{"compound": "Co4MnNi4 (100)", "space_group": "I4/mmm", "system": "14.8 Å thin film", "method": "hybrid DFT (HSE06)", "remark": "doubtful: it includes the strain energy of another functional's geometry", "specific surface energy [J/m²]": 2.03}
{"compound": "AgIn2MnS4", "space_group": "I-42m", "method": "MACE-MPA-0 (machine-learned potential)", "C44 [GPa]": 15.19, "highest zone-center phonon frequency of the computed cell [cm^-1]": 289.4, "Poisson's ratio from the Hill-averaged bulk and shear moduli": 0.380, "polycrystalline longitudinal sound velocity [km/s]": 3.828, "aggregate shear-wave velocity V_S [km/s]": 1.687, "Debye temperature derived from elastic moduli [K]": 194.0}
{"compound": "CaIr2Sn2 (110)", "space_group": "P4/nmm", "system": "6.5 Å thin film", "method": "HISS+SOC", "density of electronic states g(E) within roughly 0.2 eV on either side of the Fermi level [states/eV per atom]": 0.385}
{"compound": "AuGaZn4 (110)", "space_group": "P4/mmm", "system": "9.7 Å thin film", "method": "DFT (r2SCAN)", "work function φ [eV]": 4.33}
{"compound": "HfMgO7Ti2", "space_group": "C2", "system": "neutral Hf_Ti center, 33-atom host supercell, chemical potentials taken from the elemental phases", "method": "DFT (r2SCAN)", "E_f [eV]": -0.52}
{"compound": "C2Ga13", "space_group": "R-3m", "method": "DFT (PBEsol)", "C33 [GPa]": 135.2, "C44 [GPa]": 29.94, "Poisson's ratio from the Hill-averaged bulk and shear moduli": 0.312, "polycrystalline longitudinal sound velocity [km/s]": 4.639, "aggregate shear-wave velocity V_S [km/s]": 2.426, "Debye temperature derived from elastic moduli [K]": 301.1}
{"compound": "Cd7NaO8", "space_group": "P4/mmm", "system": "two widely spaced dopants", "method": "DFT (r2SCAN)", "d_min(Na–Na) [Å]": 4.685}
{"compound": "C3Ti2Zr", "space_group": "I4/mmm", "system": "B_C center (next to 2 Ti and 4 Zr), on 1 of 15 sublattice sites", "method": "BEEF-vdW", "density of electronic states g(E) within roughly 0.4 eV on either side of the Fermi level [states/eV per atom]": 0.177}
{"compound": "Li2N5Ta3", "space_group": "C2/m", "system": "Nb_Ta center (site 2 of 3), 8.33% Nb doping", "method": "hybrid DFT (HSE06)", "density of electronic states g(E) within roughly 0.4 eV on either side of the Fermi level [states/eV per atom]": 0.088}
{"compound": "Au4Ba2Ge3Zn", "space_group": "P-4m2", "system": "neutral V_Au center (site 1 of 3), supercell of 30 atoms", "method": "DFT (PBEsol)", "density of electronic states g(E) within roughly 0.4 eV on either side of the Fermi level [states/eV per atom]": 0.446}
{"compound": "AsS", "space_group": "C2/m", "method": "vdW-DF2", "density of electronic states g(E) within roughly 0.4 eV on either side of the Fermi level [states/eV per atom]": 0.104}
{"compound": "Si2Ti", "space_group": "P3212", "system": "Mg_Si center, on 1 of 18 sublattice sites", "method": "r2SCAN+D3(BJ)-ATM+SOC", "density of electronic states g(E) within roughly 0.4 eV on either side of the Fermi level [states/eV per atom]": 0.458}
{"compound": "Ba3O9Ti2Zr", "space_group": "Amm2", "method": "DFT (r2SCAN)", "calculated largest energy gap near the Fermi level [eV]": 3.093, "calculated occupied-unoccupied gap [eV]": 3.093}
{"compound": "BrHSZr", "system": "isolated sheet", "method": "HISS", "remark": "doubtful", "electron affinity [eV]": 4.30}
{"compound": "ScZrTi2P2", "space_group": "I4mm", "system": "neutral P vacancy (next to 4 Sc, 4 Ti and 1 Zr), 30-atom cell, from the pure elements", "method": "r2SCAN+D3(BJ)", "E_f [eV]": 5.34}
{"compound": "K4Ag2SbBi", "space_group": "Amm2", "system": "neutral K vacancy (site 2 of 2), 32-atom cell", "method": "hybrid DFT (HSE06)", "remark": "doubtful", "cell spin magnetic moment [μB]": 0.998}
{"compound": "Ag3Cs3P2", "space_group": "R-3m", "system": "neutral Cs_i center, 32-atom host supercell, chemical potentials taken from the elemental phases", "method": "r2SCAN+SOC", "remark": "doubtful", "E_f [eV]": 2.47}
{"compound": "BiSe4Te", "space_group": "P-1", "system": "isolated sheet, 1L", "method": "DFT-LDA", "cleaving energy [J/m²]": 0.35}
{"compound": "AgAl3Ni2 (11-20)", "space_group": "P3m1", "system": "8.3 Å thin film", "method": "GAM", "work function φ [eV]": 4.13}
{"compound": "GaTi2 (001)", "space_group": "Cmcm", "system": "9.1 Å thin film", "method": "mBEEF", "remark": "doubtful: it includes the strain energy of another functional's geometry", "specific surface energy [J/m²]": 1.89}
{"compound": "Mg6InSn", "space_group": "P4/mmm", "method": "HSE03", "remark": "doubtful", "density of electronic states g(E) within roughly 0.4 eV on either side of the Fermi level [states/eV per atom]": 0.400}
{"compound": "ClH2NdO2 (010)", "space_group": "P21/m", "system": "3.8 Å thin film", "method": "DFT (PBEsol)", "ionisation energy [eV]": 4.52}
{"compound": "ordered Cd0.8Zn0.2S", "space_group": "R3m", "method": "DFT (PBEsol)", "CBM effective mass [m_e]": 0.12}
{"compound": "BeS2Zn (010)", "space_group": "Cm", "system": "5.4 Å thin film", "method": "DFT (r2SCAN)", "calculated direct band gap [eV]": 2.919}